According to r²SCAN, CuZnGaS$_3$ (space group No. 8) has a Debye temperature (elastic) of 366.0 K.

At the GGA-PBEsol level, Au$_4$Ag$_3$Cd$_2$ (space group No. 12) shows a Debye temperature (elastic) of 207.6 K.

At the MACE-MPA-0 (machine-learned potential) level, Fe$_2$Pt$_6$Ni (space group No. 69) shows a Debye temperature (elastic) of 302.6 K.

According to HSE, Ga$_5$SbAs$_2$Se$_3$ (space group No. 25) has a Debye temperature (elastic) of 259.2 K.

According to GGA-PBEsol, Sr$_4$SeTe$_3$ (space group No. 65) has a Debye temperature (elastic) of 221.5 K.

At the GGA-PBEsol level, Sc8C2N3 (space group C2/m) shows a Debye temperature (elastic) of 650.5 K.

At the MACE-MPA-0 (machine-learned potential) level, Bi$_4$SnSiO$_{10}$ (space group No. 8) shows a Debye temperature (elastic) of 286.5 K.

According to r²SCAN, Ba2H2BrCl3 (space group Pm) has a Debye temperature (elastic) of 182.5 K.

According to GGA-PBEsol, ZrRh$_2$ (space group No. 62) has a Debye temperature (elastic) of 319.9 K.

According to GGA-PBEsol, InSbO$_3$ (space group No. 160) has a Debye temperature (elastic) of 270.4 K.

According to GGA-PBEsol, PdTl2F6 (space group P-3m1) has a Debye temperature (elastic) of 148.4 K.

According to GGA-PBEsol, Ca2ZnO3 (space group Cmc21) has a Debye temperature (elastic) of 402.6 K.

At the PET-OMat-S (machine-learned potential) level, InAl$_2$AsSb$_2$ (space group No. 44) shows a Debye temperature (elastic) of 260.4 K.

According to GGA-PBEsol, Ga$_4$Se$_3$Te$_3$ (space group No. 8) has a Debye temperature (elastic) of 198.7 K.

According to GGA-PBEsol, Li$_2$SrSe$_2$ (space group No. 164) has a Debye temperature (elastic) of 311.1 K.

According to GGA-PBEsol, V$_6$Mo (space group No. 12) has a Debye temperature (elastic) of 357.1 K.

According to GGA-PBEsol, Ti$_2$Ni$_2$GeSi (space group No. 26) has a Debye temperature (elastic) of 552.3 K.

According to GGA-PBEsol, Y$_6$Sb$_5$Se (space group No. 12) has a Debye temperature (elastic) of 281.7 K.

At the GGA-PBEsol level, VPd$_3$ (space group No. 221) shows a Debye temperature (elastic) of 408.2 K.

At the GGA-PBEsol level, TaNb$_2$Ge$_6$ (space group No. 21) shows a Debye temperature (elastic) of 465.8 K.

At the MACE-MPA-0 (machine-learned potential) level, Cs$_4$Pd$_2$Te$_3$Se (space group No. 6) shows a Debye temperature (elastic) of 104.1 K.

According to SevenNet-0 (machine-learned potential), Nb2Pd2Pt (space group Cmcm) has a Debye temperature (elastic) of 186.9 K.

At the PET-OMat-S (machine-learned potential) level, In$_3$Ga$_3$N$_5$As (space group No. 8) shows a Debye temperature (elastic) of 370.2 K.

At the GGA-PBEsol level, HfTi$_5$Ga$_6$ (space group No. 71) shows a Debye temperature (elastic) of 416.1 K.

According to GGA-PBEsol, CaYIr$_2$Ga (space group No. 44) has a Debye temperature (elastic) of 265.8 K.

At the GFN1-xTB (tight binding) level, open-framework Si (Si24) (space group Cmcm) shows a Debye temperature (elastic) of 476.7 K. Experiment gives Si (Fd-3m) a Debye temperature of 658 K (value at 0 K).

At the r²SCAN level, MgAgInSeS$_2$ (space group No. 8) shows a Debye temperature (elastic) of 219.1 K.

According to GGA-PBEsol, BaSrCl$_4$ (space group No. 166) has a Debye temperature (elastic) of 214.1 K.

At the GGA-PBEsol level, TiNbVSn (space group No. 216) shows a Debye temperature (elastic) of 321.3 K.

At the GGA-PBEsol level, Mg5VO6 (space group C2/m) shows a Debye temperature (elastic) of 855.1 K.

According to r²SCAN, Sc7Ga5Ge6O30 (space group P1) has a Debye temperature (elastic) of 553.4 K.

According to GGA-PBEsol, MoNiB$_2$ (space group No. 62) has a Debye temperature (elastic) of 711.4 K.